| Formula | Symmetry | Case | Functional | Result | experiment |
|---|---|---|---|---|---|
| Lu3Ru9Be2B4 | P6/mmm | - | r²SCAN | net magnetic moment μ 0.08 μB per atom | - |
| trigonal Mg5O4F2 | P-3m1 | - | vdW-DF3-opt2 | calculated smallest valence-to-conduction band separation at the same k-point 4.80 eV | - |
| cubic iridium hydride Ir3H8 | Pm-3m | - | r²SCAN | D_calc 12.58 g/cm3; cohesive energy 3.45 eV atom⁻¹; DOS at the Fermi level 0.359 per eV per atom | - |
| cubic barium chromium ruthenium oxide Ba2CrRuO6 | Fm-3m | - | r²SCAN+U | largest site-resolved magnetic moment 2.32 μ_B; magnetization 0.00 T; energy of the lowest non-ferromagnetic order relative to the ferromagnetic state -236 meV per magnetic atom | - |
| orthorhombic holmium chromium boride HoCr2B6 | Immm | - | PBE | G 175.5 GPa; elastic modulus 422 GPa | - |
| tetragonal Ca-Gd-Mg compound Ca4GdMg4 | I4/mmm | - | PBE | G 15 GPa; elastic modulus 37 GPa | - |
| orthorhombic AgFe2O6As | Fdd2 | - | PBE | volume per atom 16.4 Å3/atom | - |
| NiAs-type SnCu | - | - | r²SCAN+rVV10 | D_calc 8.26 g/cm3; ΔE vs. competing phases -10 meV/atom; cohesive energy 3.82 eV atom⁻¹; DOS at the Fermi level 0.31 per eV per atom | - |
| scheelite-type lithium holmium tetrafluoride | - | - | HSE06 | formation energy -3.95 eV atom⁻¹ | - |
| LuHfTaO6 | Pca21 | - | r²SCAN | D_calc 9.89 g/cm3; cohesive energy 7.54 eV atom⁻¹ | - |
| cubic Mg-Mn-Ir compound MgMnIr2 | Fm-3m | - | r²SCAN | net magnetic moment μ 0.00 μB per atom | - |
| monoclinic CoFeO5As | C2/c | - | PBE0 | Eg (PBE0) 3.68 eV | - |
| rhombohedral calcium molybdenum boride CaMo2B6 | R-3m | - | PBE | G 202.1 GPa; elastic modulus 461 GPa | - |
| trigonal Sn2GeAs2 | P-3m1 | - | r²SCAN | formation energy -0.04 eV atom⁻¹ | - |
| tetragonal Zr-Mn compound Zr3Mn2 | I4/mmm | - | r²SCAN | D_calc 6.44 g/cm3; ΔE vs. competing phases 96 meV/atom; cohesive energy 4.71 eV atom⁻¹; DOS at the Fermi level 0.84 per eV per atom | - |
| CaAl2Si2-type Mg2BaAs2 | P-3m1 | - | r²SCAN+rVV10 | B0 51 GPa | - |
| orthorhombic Bi3LaO4Te2 | Cmcm | - | r²SCAN+D4 | net magnetic moment μ 0.00 μB per atom | - |
| rhombohedral nickel(II) telluride (NiTe) | R3m | - | r²SCAN | D_calc 8.09 g/cm3; cohesive energy 3.65 eV atom⁻¹; DOS at the Fermi level 0.527 per eV per atom | NiTe (NiAs type, P63/mmc): density = 8.37 g/cm³ (X-ray density, X-ray powder diffraction); NiTe (P63/mmc): cohesive energy = 660 kJ/mol (heats of formation) |
| orthorhombic uranyl oxide (UO3) | Pnma | no spin | r²SCAN | formation energy -3.23 eV atom⁻¹ | UO3 (phase not stated): formation enthalpy = -291 kcal/mol (298 K) |
| ScTiCu3Al | R3m | no spin | r²SCAN | formation energy -0.25 eV atom⁻¹ | - |
| hexagonal Ba-Bi compound BaBi3 | P6_3/mmc | - | r²SCAN | D_calc 8.37 g/cm3; cohesive energy 2.68 eV atom⁻¹; DOS at the Fermi level 0.74 per eV per atom | - |
| PbMg2Cl6 | P-31m | - | r²SCAN+rVV10 | net magnetic moment μ 0.00 μB per atom | - |
| triclinic cobalt iron fluoride CoFeF8 | P-1 | - | r²SCAN+U | largest site-resolved magnetic moment 3.17 μ_B; magnetization 0.00 T; energy of the lowest non-ferromagnetic order relative to the ferromagnetic state -5.7 meV per magnetic atom | - |
| monoclinic germanium(IV) chloride (GeCl4) | P2_1/c | - | r²SCAN+D4 | lowest optical phonon frequency ω_opt(Γ) 31 cm⁻¹; highest zone-centre phonon wavenumber with the longitudinal-optical (LO) correction 460 cm⁻¹ | - |